PET-OMAD-S+D3(BJ) (machine-learned potential) gives RbAu2AsS4 (space group I222, orthorhombic) (remark: doubtful: it relaxed to a cell whose proportions differ from the given one's by over 8%) an enthalpy of formation of -0.36 eV atom⁻¹.
WC predicts that Na4OBr2 (space group I4/mmm, tetragonal) has an enthalpy of formation of -1.50 eV atom⁻¹.
BEEF-vdW predicts that Ba3Zn2Sn2Pb2 (space group Cm) (remark: doubtful: it includes the strain energy of another functional's geometry) has an enthalpy of formation of -0.46 eV atom⁻¹.
DFT (LDA) gives Ti6NbBi (space group Amm2) (remark: doubtful: it includes the strain energy of another functional's geometry) an enthalpy of formation of -0.05 eV atom⁻¹.